Computed values

We ran transition-state theory on r2SCAN+rVV10 (no better than guessing on published processes) on the initial uptake of tricarbonyl(trimethylenemethane)ruthenium after the inhibitor trimethoxy(propyl)silane (100 Pa; a layer with a one-molecule gap in each cell wherever it stays) on pair of bare Pt(111) and, as its reference, amorphous SiO2 with 4.1 OH/nm² (p_precursor = 10 Pa) (remark: this method missed its lab check on sticking probabilities; first steps on ideal surfaces, not a film's selectivity; one patch of a glass that a learned potential made; the limits are for a further step that takes 1 s or no time; the reference surface relaxed to a lower form; the slab has a lower form; this approach missed its lab check on selectivity; uptake on Pt(111) is rough) and found that its lower limit of log10 of the uptake rate on Pt(111) over that on SiO2 (250 °C) is 7.3, its lower limit of log10 of the uptake rate on Pt(111) over that on SiO2 (350 °C) is 7.0, its upper limit of log10 of the uptake rate on Pt(111) over that on SiO2 (250 °C) is 8.8 and its upper limit of log10 of the uptake rate on Pt(111) over that on SiO2 (350 °C) is 10.3.

We ran RPBE//r2SCAN+rVV10 on the reaction O-H* + Sn(NMe2)4 → O-Sn(NMe2)3* + HNMe2 (first ligand exchange) on rutile SnO2(110), hydroxylated with 4.7 terminal OH/nm² and 4.7 bridging OH/nm² (periodic surface cell, 1.29 nm²) (remark: r2SCAN+rVV10 missed its lab check on barriers; a barrierless path may exist; sensitive to the slab's thickness) and found that its activation barrier (from the adsorbed state) is -0.29 eV and its transition-state energy (relative to the separated reactants) is 0.47 eV.

When an O atom (bonded to 3 In and 1 Zn at 1.97 to 2.28 Å) in a-In–Ga–Zn–O with cation ratio In:Ga:Zn = 3:1:2 (melt-quench model no. 2, without defects) is calculated with HSE06 on r2SCAN geometries (remark: such values missed their lab check; a learned potential made the glass; the sign means little, as η is near 1), the quadrupole coupling C_Q of ¹⁷O is -1.29 MHz.

When a shorted capacitor of tetragonal (P4mm) BaTiO3 (001) between Rh(001) electrodes (16 cation planes thick, ending in TiO2 below and BaO above, fcc Rh strained to fit the film, abrupt single-domain model, polarized toward the top interface, reached by spontaneous reversal from the opposite polarity, at the interface that the polarization points toward) is calculated with r2SCAN+rVV10 (remark: not checked against measurements), the areal density of contacts from the film's Ba to the electrode's Rh is 31.8 per nm², the shortest length of contacts from the film's Ba to the electrode's Rh is 3.15 Å and the mean length of contacts from the film's Ba to the electrode's Rh is 3.96 Å.

We ran harmonic transition-state theory on r2SCAN+rVV10//rev-vdW-DF2 on the reaction MoO2Cl2* + H* → MoO2Cl* + HCl* on Mo(110) (remark: the same calculation in rev-vdW-DF2 missed its lab check on barriers; probably too high; only an estimate, as no saddle converged) and found that its log10 of the forward rate constant in s⁻¹ (200 °C, per site at unit coverages) is -13.4, its log10 of the forward rate constant in s⁻¹ (300 °C, per site at unit coverages) is -8.4, its log10 of the forward rate constant in s⁻¹ (400 °C, per site at unit coverages) is -4.9 and its log10 of the backward rate constant in s⁻¹ (300 °C, per site at unit coverages) is 9.8.

We ran ωB97X-D3(BJ) on the gas-phase ligand exchange Ti(N(CH3)2)3Cp + BH3 → TiH(N(CH3)2)2Cp + BH2N(CH3)2 and found that its transition-state entropy at 298 K and 1 bar (relative to the separated reactants, singlet path, step 2 of 2) is -177.7 J/(mol K) and its zero-point contribution to the transition-state enthalpy (relative to the separated reactants, singlet path, step 2 of 2) is 15.4 kJ/mol.

We ran HISS on the nitrogen-on-oxygen substitutional defect in Ga2O3 (amorphous) (averaged over sites) (remark: a learned potential made the glass; not checked against measurements, and a related check on crystals missed) and found that its transition level below conduction band (+1/-1) is 2.02 eV and its transition level above valence band (+1/-1) is 2.59 eV.

When the Ne–Y pair (neutral atoms, isolated) (lowest-lying state found, classical elastic scattering, repulsive part of the interaction, vs. relative kinetic energy) is calculated with scalar-relativistic LDA (remark: not checked against measurements), the momentum-transfer cross section (at 100 eV) is 3.08 Å², the momentum-transfer cross section (at 300 eV) is 1.77 Å², the momentum-transfer cross section (at 1000 eV) is 0.887 Å² and the momentum-transfer cross section (at 3000 eV) is 0.401 Å².

When the reaction H(g) + Cl* → HCl(g) (abstraction by a radical) at a surface Ge atom next to Si on Cl-covered Si(001)-2×1 (periodic surface cell, 2.36 nm²) is calculated with RPBE//r2SCAN+rVV10 (remark: r2SCAN+rVV10 missed its lab check on barriers), the activation barrier (from the adsorbed state) is 0.05 eV, the transition-state energy (relative to the separated reactants) is 0.13 eV, the reverse barrier (from the adsorbed products) is 1.31 eV and the overall barrier (largest rise from any state to a later one, desorption included) is 0.13 eV.

We ran LAK on r2SCAN geometries on a Ga atom (bonded to 5 O; 3.64 Å from the defect) at an O vacancy (charge 0; the missing O was bonded to 2 In, 1 Ga and 1 Zn; nearest metals Ga at 1.5 Å, Zn at 1.8 Å, In at 2.0 Å, In at 2.5 Å and Zn at 3.3 Å) in melt-quenched amorphous InGaZnO4 (quench rate 3 K/ps) (remark: such values missed their lab check; a learned potential made the glass) and found that its quadrupole coupling C_Q of ⁷¹Ga is 13.4 MHz.

When the aqueous cleavage of the Si-O bond of Si(NHSiH3)2(OH)-OSiH3 (a cluster model of silicon oxynitride) by H3PO4 (3 further explicit waters, etchant at 1 mol/L, associative path) is calculated with PBE0-D3(BJ)/SMD//B3LYP-D4 (remark: this method missed its lab check), the Gibbs energy barrier at 25 °C (largest rise from the reactants or any minimum reached first) is 63.9 kJ/mol and the log10 of the Eyring rate per bond in s⁻¹ (25 °C, 1 mol/L of etchant) is 1.6.

When interstitial H in amorphous Ga-Zn-O with an Ga/Zn atomic ratio of 1/1 (Fermi energy at EC, chemical potential set by ½H2) is calculated with HSE06 (relaxed in HSE06) (remark: a learned potential made the glass; the activation energy is too high, to judge by measurements), the standard deviation over samples of the lowest formation energy plus long-range migration barrier (charge +1) is 0.08 eV.

We ran r2SCAN meta-GGA on N on O's site next to Si on Hf's site in monoclinic HfO2 in P21/c (charge -1, on the O site with 4 Hf at 2.14 to 2.25 Å) and found that its Bader charge of O (one atom 3.9 Å from the defect's centre) is -1.30 e, its Bader charge of Hf (one atom 3.9 Å from the defect's centre) is 2.65 e, its Bader charge of Hf (one atom 4.1 Å from the defect's centre) is 2.64 e, its Bader charge of Hf (one atom 4.2 Å from the defect's centre) is 2.64 e, its Bader charge of O (one atom 4.7 Å from the defect's centre) is -1.29 e and its Bader charge of O (one atom 5.0 Å from the defect's centre) is -1.35 e.

We ran ωB97M-V//r2SCAN+rVV10 on the reaction O-[C3H9Si]* + HfCp2Me2 → O-Hf(C5H5)2Me* + [C3H9Si]Me (HfCp2Me2 = bis(cyclopentadienyl)dimethylhafnium) at a full inhibitor layer of (dimethylamino)trimethylsilane (bound by SiMe3(NMe2) + H* → SiC3H9* + C2H7N; 2.8 per nm²) on amorphous SiO2 with 4.1 OH/nm² (simulation cell cross-section 1.45 nm²) (remark: not checked against measurements; a higher saddle may lie on the way; from a constrained structure, not a true saddle; one patch of a glass that a learned potential made; the slab has a lower form) and found that its transition-state energy (relative to the separated reactants) is 2.26 eV and its activation barrier (from the adsorbed state) is 2.96 eV.

We ran ωB97M-V//ωB97X-D3(BJ) on gaseous CrOF3 (name: trifluorooxochromium) and found that its Cr 3d share of the orbital emptied by vertical ionization is 60 %, its F 2p share of the orbital emptied by vertical ionization is 28 %, its O 2p share of the orbital emptied by vertical ionization is 6 %, its share of the orbital emptied by vertical ionization that lies outside the free atoms' occupied shells is 7 % and its root-mean-square radius of the orbital emptied by vertical ionization is 1.1 Å.

When a Ga atom (bonded to 4 O; 2.87 Å from the defect) at an O vacancy holding one H (charge -1; as H on metal; the missing O was bonded to 1 In, 1 Ga and 2 Zn; nearest metals Zn at 1.9 Å, Zn at 1.9 Å, In at 2.5 Å, Ga at 2.9 Å and In at 3.4 Å) in amorphous In-Ga-Zn oxide (In:Ga:Zn = 1:1:2) is calculated with r2SCAN meta-GGA (remark: such values missed their lab check; a learned potential made the glass; it may ionize in a larger cell; metals trap two of the electrons, and in HSE06 such forms are almost never as stable as charge +1; includes a lasting rearrangement of the glass), the quadrupole coupling C_Q of ⁷¹Ga is 32.6 MHz and the field-gradient asymmetry η is 0.17.

We ran transition-state theory on r2SCAN+rVV10 on the reaction Si-N + HF → Si-F + H-N of one molecule with one Si-N bond in silicon-rich hydrogenated amorphous silicon nitride (SiN:H) with 13% H (modelled as Si52N56H16) (at one 1.79 Å bond picked for a low product, with the attacked Si bonded to 3 N and 1 Si, and the leaving N to 3 Si at angles of 111° and 128° to the bond) (remark: not checked against measurements; the glass is a bond-switching model; the highest of 2 saddles; no tunnelling or back reaction) and found that its log10 of the prefactor in s⁻¹ (including the zero-point term, 25 °C) is 12.6, its log10 of the rate constant in s⁻¹ (once the molecule is beside the bond, 400 °C) is 9.6, its log10 of the rate per bond in s⁻¹ (in equilibrium with the gas at 1 bar, 400 °C) is 4.2, its log10 of the prefactor in s⁻¹ (including the zero-point term, 400 °C) is 12.6, its log10 of the rate constant in s⁻¹ (once the molecule is beside the bond, 900 °C) is 10.8 and its log10 of the rate per bond in s⁻¹ (in equilibrium with the gas at 1 bar, 900 °C) is 4.7.

We ran r2SCAN+rVV10//rev-vdW-DF2 on cyclo[CCCCHCHCH] adsorbed on Ir(211) (remark: the same calculation in rev-vdW-DF2 missed its lab check) and found that its formation energy (against CH4(g) and H2(g)) is 6.71 eV.

When the gas-phase dissociative electron attachment e⁻ + Si(O)MeCl → SiOCl + CH3⁻ is calculated with CCSD(T)//ωB97X-D3(BJ) (remark: not checked against measurements), the thermochemical threshold energy at 0 K is 3.60 eV.

When O_i in a-In-Ga-Zn-O (In:Ga:Zn = 2:1:2) (at a site where it rests at charge 0 as a peroxide ion, with O bonded to Ga at 1.93 Å, In at 2.32 Å, In at 2.50 Å, and O bonded to Ga at 1.99 Å, Zn at 2.05 Å) is calculated with r2SCAN meta-GGA (remark: a learned potential made the glass; not checked against measurements, and a related check on crystals missed; one site in one model; includes a lasting rearrangement of the glass), the transition level above valence band (0/-2) is 0.61 eV.

We ran r2SCAN+rVV10 on rev-vdW-DF2 geometries on an ordered monolayer of the amine C18H39N (R-NH2 → RNH2*, R = octadecyl) on pristine (0001) facet of Co (5.44 × 10¹⁴ molecules/cm², 2 per cell) (remark: this kind of calculation missed its lab check; such changes were mostly too negative) and found that its change in work function on coating is -3.31 eV.

When an unsupported 8-cation-layer slab model of the (110) surface of cubic fluorite CeO2 (Fm-3m) (in-plane lattice: relaxed, reference area: as cut, surfaces: bare) is calculated with r2SCAN+rVV10 (remark: not checked against measurements), the lower principal in-plane strain from the bulk's lattice (positive if tensile) is -2.28 %, the higher principal in-plane strain from the bulk's lattice (positive if tensile) is 0.55 % and the energy gained by relaxing the in-plane lattice is 14.0 meV per cation.

We ran HSE06 hybrid DFT on cubic Cu2HfIn in #225 (remark: not checked against measurements) and found that its product ρλ of resistivity and mean free path (constant mean free path) is 12.7 ×10⁻¹⁶ Ω m².

When the gas-phase reaction InF(OH)2 → In(OH)2 + F is calculated with a collision-limit estimate on PBE0-D3(BJ) (remark: not checked against measurements), the log10 of an upper bound on the high-pressure rate constant in s⁻¹ (200 °C) is -30.6, the log10 of an upper bound on the high-pressure rate constant in s⁻¹ (300 °C) is -22.3 and the log10 of an upper bound on the high-pressure rate constant in s⁻¹ (400 °C) is -16.4.